DFT results

Within PET-OMAD-S (machine-learned potential), ScHf4Ti (Amm2) is found to have a G_VRH of 36.06 GPa, an aggregate Young's modulus Y (VRH) of 95.19 GPa, a max. Γ phonon freq. (computed cell) of 202.1 1/cm, a mixing energy relative to ScTi5 and ScHf5 in the P-62m structure of 18.13 meV/atom, a Voigt-Reuss-Hill Poisson ratio ν_VRH of 0.320 and a longitudinal sound velocity v_l (polycrystalline) of 3.580 km/s.
Within PET-MAD-S 1.6 (machine-learned potential), In3Al2SbSe6 (C2/m) is found to have a G_VRH of 22.65 GPa, an aggregate Young's modulus Y (VRH) of 58.86 GPa, a Voigt-Reuss-Hill Poisson ratio ν_VRH of 0.299, a longitudinal sound velocity v_l (polycrystalline) of 3.787 km/s, a transverse elastic wave velocity in the polycrystal of 2.026 km/s and an elastic-constant Debye temperature T_D of 230.6 K.